Crystal & Symmetry & Case & Method & Remark & Result \\
\hline
SnPb$_{2}$ZnSeTe$_{3}$ & Pm & - & PET-MAD-S 1.6 (machine-learned potential) & - & formation energy -0.44 eV/atom \\
monoclinic ScOF & P21/c & - & HSE06 & - & theoretical smallest direct gap 6.587 eV \\
Sb$_{3}$AsO$_{4}$F$_{4}$ & P1 & - & r2SCAN+D3(BJ) & doubtful: it relaxed to a cell whose proportions differ from the given one's by over 8% & formation energy -1.83 eV/atom \\
NH$_{4}$At & Imm2 & +2% (001) biaxial strain & r2SCAN & - & strain normal to the (001) plane -1.785 % \\
YVO4 & I41/amd & +3% shear strain between [001] and [100] & PBEsol & - & energy relative to the unstrained cell 1.691 meV/atom; shear stress 1.374 GPa \\
Dy$_{2}$Ni$_{2}$Te & P$\bar{6}$m2 & - & PBEsol & - & density 8.719 g/cm³; mean distance to the nearest neighbour 2.725 Å; lattice constant a 4.030 Å; lattice constant c 7.720 Å; mean distance from the Dy site to its 9 nearest neighbours 2.991 Å \\
Y2PdTe & R3m & - & rev-vdW-DF2 & - & formation energy -1.10 eV/atom \\
NiAs-type ScTe & P6$_{3}$/mmc & - & HSE06 & - & density of states within about 0.2 eV of the Fermi level 0.517 states/eV per atom \\
RbLiI2O6 & Pm & - & r2SCAN+rVV10 & - & formation energy -1.06 eV/atom \\
stannite-type Cu$_{2}$HgSiTe$_{4}$ & - & - & r2SCAN & - & formation energy -0.15 eV/atom \\
TaNb$_{2}$N$_{5}$ & Cmc2$_{1}$ & - & PET-OMat-S (machine-learned potential) & - & transverse speed of sound in a polycrystal 3.574 km/s; elastic Debye temperature 504.2 K \\
BaAu$_{2}$GaGe & I$\bar{4}$m2 & - & r2SCAN+SOC & - & theoretical band gap 0.00 eV \\
SrZnGa & P6$_{3}$/mmc & - & r2SCAN & - & formation energy -0.41 eV/atom \\
ordered CaSe$_{0.5}$Te$_{0.5}$ & P$\bar{6}$m2 & - & r2SCAN & - & lowest optical phonon at the zone centre (negative if imaginary) 69.88 cm⁻¹; mean electronic relative permittivity 4.308; long-wavelength refractive index (mean over directions) 2.075; birefringence (extraordinary less ordinary index) 0.185 \\
NiGe$_{2}$ & Pnnm & - & HISS & - & volume 14.9 Å³/atom \\
Sn$_{4}$Si$_{3}$C & P3m1 & - & rSCAN & - & theoretical band gap 0.00 eV \\
ScIrCoAl & F-43m & - & PBEsol & - & lowest optical phonon at the zone centre (negative if imaginary) 194.4 cm⁻¹ \\
AgNiZn$_{2}$ & P4/mmm & - & PBEsol & - & elastic Debye temperature 298.4 K \\
K$_{3}$H$_{2}$F & I4/mmm & - & r2SCAN+D4 & - & theoretical band gap 4.42 eV \\
ordered Hf$_{0.5}$Zr$_{0.5}$Se$_{2}$ & C2/m & - & rVV10 & without LO-TO splitting & highest zone-center phonon 225 cm-1 \\
BaSrAlNbO$_{6}$ & F$\bar{4}$3m & - & HSE06 & doubtful: it includes the strain energy of another functional's geometry & energy of mixing from Sr2AlNbO6 and Ba2AlNbO6 in the Fm-3m structure 8.354 meV/atom \\
Mn4Fe3Ni & Fmm2 & - & PBEsol & - & volume 10.1 Å³/atom \\
SrCuPtGa$_{2}$ & I$\bar{4}$m2 & - & r2SCAN & - & resistivity times mean free path, ρλ (along c) 18.05 10⁻¹⁶ Ω m² \\
Y$_{2}$SeH$_{4}$ & R$\bar{3}$m & - & r2SCAN+D3(BJ) & - & volume 12.4 Å³/atom \\